DFT results

Q: What does HSE06 give for the N_O–Ag_Zn pair in wurtzite ZnO (charge +3, spin 1/2, about Cs symmetry, nucleus: Zn with 4 O at 1.91 to 2.00 Å, 4.39 Å from the atom with the most spin, mean of 2 alike) (remark: the isotropic part lacks core polarization)?
A: The isotropic ⁶⁷Zn hyperfine coupling a is 2.04 MHz and the axial ⁶⁷Zn hyperfine coupling b (A∥ = a + 2b) is 0.14 MHz.